DFT results

Compound & Method & Remark & Result \\
\hline
amorphous Mg70Cu21Au9 & r2SCAN & a learned potential made the glass; this method failed its lab check & total thermal conductivity (T = 600 K) 22.8 W m-1 K-1 \\
titanium-hafnium-niobium-aluminum amorphous alloy (51 at.% Ti, 26 at.% Hf, 18 at.% Nb and 5 at.% Al) & r2SCAN & a learned potential made the glass; some cells are partly ordered; this method failed its lab check & total thermal conductivity (T = 600 K) 9.43 W m-1 K-1 \\
tungsten-molybdenum-silicon amorphous alloy (50 at.% W, 31 at.% Mo and 19 at.% Si) & r2SCAN & a learned potential made the glass; this method failed its lab check & total thermal conductivity (T = 600 K) 10.2 W m-1 K-1 \\
magnesium-copper-gold amorphous alloy (70 at.% Mg, 28.5 at.% Cu and 1.5 at.% Au) & r2SCAN & a learned potential made the glass; this method failed its lab check & total thermal conductivity (T = 600 K) 24.4 W m-1 K-1 \\
tungsten-aluminum-tantalum amorphous alloy (75 at.% W, 18 at.% Al and 7 at.% Ta) & r2SCAN & a learned potential made the glass; some cells are partly ordered; this method failed its lab check & total thermal conductivity (T = 100 K) 1.87 W m-1 K-1; total thermal conductivity (T = 150 K) 2.66 W m-1 K-1; total thermal conductivity (T = 200 K) 3.42 W m-1 K-1; total thermal conductivity (T = 250 K) 4.18 W m-1 K-1; total thermal conductivity (T = 400 K) 6.44 W m-1 K-1; total thermal conductivity (T = 500 K) 7.97 W m-1 K-1 \\
tungsten-molybdenum-tantalum amorphous alloy (59 at.% W, 33 at.% Mo and 8 at.% Ta) & r2SCAN & a learned potential made the glass; some cells are partly ordered; this method failed its lab check & total thermal conductivity (T = 600 K) 12.5 W m-1 K-1 \\
amorphous Zr63Ti27Al10 & r2SCAN & a learned potential made the glass; this method failed its lab check & total thermal conductivity (T = 600 K) 9.79 W m-1 K-1 \\
nickel-platinum-boron-phosphorus amorphous alloy (44 at.% Ni, 31 at.% Pt, 18 at.% B and 7 at.% P) & r2SCAN & a learned potential made the glass; this method failed its lab check & total thermal conductivity (T = 100 K) 2.43 W m-1 K-1; total thermal conductivity (T = 150 K) 3.51 W m-1 K-1; total thermal conductivity (T = 200 K) 4.56 W m-1 K-1; total thermal conductivity (T = 250 K) 5.58 W m-1 K-1; total thermal conductivity (T = 400 K) 8.59 W m-1 K-1; total thermal conductivity (T = 500 K) 10.6 W m-1 K-1 \\
a-Zr$_{5}$TaN$_{4}$ & r2SCAN & a learned potential made the glass; some cells are partly ordered; this method failed its lab check & total thermal conductivity (T = 600 K) 5.87 W m-1 K-1 \\
amorphous Ta50Al50 & r2SCAN & a learned potential made the glass; some cells are partly ordered; this method failed its lab check & total thermal conductivity (T = 100 K) 1.50 W m-1 K-1; total thermal conductivity (T = 150 K) 2.11 W m-1 K-1; total thermal conductivity (T = 200 K) 2.70 W m-1 K-1; total thermal conductivity (T = 250 K) 3.29 W m-1 K-1; total thermal conductivity (T = 400 K) 5.11 W m-1 K-1; total thermal conductivity (T = 500 K) 6.38 W m-1 K-1 \\
tantalum-zirconium amorphous alloy (53 at.% Ta and 47 at.% Zr) & r2SCAN & a learned potential made the glass; some cells are partly ordered; this method failed its lab check & total thermal conductivity (T = 600 K) 11.2 W m-1 K-1 \\
amorphous Ni50B34W10Ta6 & r2SCAN & a learned potential made the glass; this method failed its lab check & total thermal conductivity (T = 600 K) 8.91 W m-1 K-1 \\